{"formula": "pyrochlore La₂Sn₂O₇", "case": "calcium substitutional on lanthanum, 1 in 8", "xc": "GGA-PBEsol", "remark": "doubtful: the moment doesn't fit the electron count, so bands are partly filled on this k-mesh", "total magnetic moment per cell [μ_B]": 0.666, "largest on-site spin moment [μ_B]": 0.068}